- reaction cyclo[CH(SiCl)CHCHCHCH]* → cyclo[CH(Si)CHCHCHCH]* + Cl* on Si-terminated HfSi(210) (axes b < c < a): r2SCAN+rVV10//rev-vdW-DF2 (remark: the same calculation in rev-vdW-DF2 missed its lab check) activation energy (E<sub>a</sub>) relative to the adsorbed reactant state 0.22 eV
- adlayer of Cp on Si/Ti-terminated C54-TiSi2(131) (axes a < b < c), 1.84 nm² cell: optB88-vdW//rev-vdW-DF2 (remark: not checked against measurements) E<sub>f</sub> per adsorbate at 3.8 nm⁻² (average, referenced to CH<sub>4</sub>(g) and H<sub>2</sub>(g)) 4.81 eV, E<sub>f</sub> per adsorbate at 4.3 nm⁻² (average, referenced to CH<sub>4</sub>(g) and H<sub>2</sub>(g)) 5.09 eV
- Rh in place of one Mo atom in the top plane of the Mo(111) surface: BEEF-vdW on rescaled rev-vdW-DF2 geometries (remark: the same calculation in rev-vdW-DF2 missed its lab check on pure metals) substitutional formation energy E<sub>form</sub> (Rh supplied by solid rhodium, Mo removed to solid molybdenum) -0.69 eV, E<sub>seg</sub> (vs. equivalent site 5.2 Å deep, negative when this site is preferred) -1.32 eV
- (101)-oriented alpha-cristobalite SiO<sub>2</sub> with 4.9 Q3 Si-OH surface sites per nm², band of the O-H stretch of OH bonded to Hf and Si (one mode per cell) at the reacting site before the step Hf-O-H* + SiMe3(NMe2) → Hf-O-SiMe3* + HNMe2 (earlier: HfCl4 binds at O-H and loses Cl as HCl, then H2O replaces the grafted group's Cl with OH, releasing HCl (three times)), 1.6 nm² cell: r2SCAN+rVV10 mean bond length ⟨r⟩ of the stretching bonds 0.969 Å, longitudinal Cartesian force constant between the bonded atoms 46.2 eV/Å²
- BeSe in F-43m, in shear on (111) along [-1-12], other stresses relaxed: DFT-PBEsol shear force per unit deformed area at 21% shear strain 11.0 GPa, shear force per unit deformed area at 24.5% shear strain 12.5 GPa, shear force per unit deformed area at 28% shear strain 13.7 GPa, shear force per unit deformed area at 31.5% shear strain 14.3 GPa, shear force per unit deformed area at 33.2% shear strain 14.1 GPa, shear force per unit deformed area at 35% shear strain 13.0 GPa
- bare Si(100), with buckled dimers (p(2×2)), band of the C-H stretch of CH3 bonded to N (mixed with the antisymmetric C-H stretch of CH3 bonded to N; the higher in wavenumber of 2 such; one mode per cell) at the reacting site after the step HfCp(NMe2)3 → Hf(C5H5)(NMe2)2* + NMe2*, 1.2 nm² cell: rev-vdW-DF2 (remark: the product may have lower forms) mean bond length ⟨r⟩ of the stretching bonds 1.109 Å
- diamond-structure Si (Fd-3m) in which Mn replaces 0.781% of the atoms (N_Mn = 3.9×10²⁰ cm⁻³), periodic array of neutral dopants, at the undoped r2SCAN lattice, no spin-orbit coupling: DFT-r2SCAN (remark: not checked against measurements; the valence band edge is ill-defined) mean position of the minority-spin Mn d resonance in the conduction band with respect to the valence band top 1.65 eV, bottom of the Mn d level in the conduction band in the minority-spin channel, referenced to the valence band maximum 1.24 eV, top of the minority-spin Mn d level in the conduction band above the valence band edge 2.34 eV, electron filling of the minority-spin manganese d level within the conduction band 0.0 %, on-site Mn contribution to the minority-channel Mn d state in the conduction band 41 %
- SiH<sub>2</sub>I<sub>2</sub>* dissociation to SiH<sub>2</sub>I* and I* on the Ni/Si-terminated NiSi(111) surface at a preadsorbed PF<sub>3</sub> coverage of 2.6 nm⁻², 1.16 nm² cell: RPBE//rev-vdW-DF2 (remark: it may split as it lands; the layer rearranges into a higher form than its reference, and a lower one may exist; the reactant is unbound in this method, so this means little) activation energy (E<sub>a</sub>) relative to the adsorbed reactant state 0.95 eV
- Ba- and W-codoped o-HfO<sub>2</sub> (Pca2₁), Ba at 6.25% and W at 6.25% of the cation sublattice, stress-free, one quasi-random Hf28Ba2W2O64 cell, uniform polarization reversal with the polar and spacer layers swapping roles: r2SCAN+rVV10 (remark: another path to the same state is lower) V/N<sub>cation</sub> at the transition state 35.39 Å^3, theoretical band gap (at the transition state) 3.0 eV
- hydroxyl-covered monoclinic HfO<sub>2</sub>(001) with a bridging OH density of 7.6 × 10¹⁴ cm⁻², surface O atom (bonded to H and 2 Hf, and to Hf of the adsorbate; level with the adsorbate-free surface's top heavy atom) beside intact adsorbed Hf(NMe2)4, coverage 0.95 per nm²: HSE06 ΔSCF on r2SCAN+rVV10 geometries (remark: its lab check passed, but had no case like this; at best metastable, as a reacted form is lower) O 1s binding energy (referenced to the vacuum level of the adsorbate-free surface, calibrated to one measured line) 536.87 eV, ΔE<sub>B</sub>(O 1s) relative to the substrate line 1.56 eV
- gas-phase reaction SiH<sub>3</sub>N(CH<sub>3</sub>)<sub>2</sub> + CH<sub>3</sub>CH<sub>2</sub>OH → SiH<sub>2</sub>(N(CH<sub>3</sub>)<sub>2</sub>)(OCH<sub>2</sub>CH<sub>3</sub>) + H<sub>2</sub>: PW6B95-D3(BJ)//ωB97X-D3(BJ) (remark: the same calculation in ωB97M-V missed its lab check on activation energies) ΔH‡(298 K) relative to separated reactants on the singlet surface 106.2 kJ/mol
- Ru<sub>2</sub>Al<sub>3</sub> in I4/mmm, Os2Al3-type structure, in tension along [110], other stresses relaxed: DFT-r2SCAN lowest phonon frequency at 7.5% tensile strain (small-supercell wavevectors, translational modes excluded, negative if imaginary) 1.22 THz